First-principles data

| crystal | space group | case | functional | remark | magnetization M [μ_B/atom] |
|---|---|---|---|---|---|
| Co4Pt5Ni(110) surface | P4/mmm | 7.5 Å film | GAM | - | 1.1 |
| NpNi2Ge2(100) surface | I4/mmm | 4.0 Å film | DFT-r2SCAN | not the ground state | 0.9 |
| double perovskite La2FeCoO6 | R-3 | - | MS1 | - | 0.5 |
| ScFe5 | P6/mmm | - | LDA+U+SOC | - | 1.3 |
| UHg2 | P6/mmm | (11-20) surface, 12.7 Å film | DFT (LDA) | - | 1.0 |
| Ba2RuO2Se2(010) surface | C2/m | 6.0 Å film | DFT-r2SCAN | - | 0.2 |
| BaIr(11-20) surface | R-3m | 8.7 Å film | DFT (LDA) | - | 0.0 |
| FeCo3Pd3(100) surface | Imm2 | 6.6 Å film | DFT-HSE06 | - | 1.5 |
| Ag7Mn | P-1 | - | DFT-r2SCAN | - | 0.5 |
| Heusler TiCo2Al | Fm-3m | (110) surface, 6.1 Å film | DFT-PBEsol | - | 0.0 |
| Cu2FeAlO4(11-20) surface | P-3m1 | 7.0 Å film | DFT-PBEsol | - | 0.3 |
| Fe2Pd8Au(001) surface | C2/m | 11.8 Å film | DFT-r2SCAN | - | 0.9 |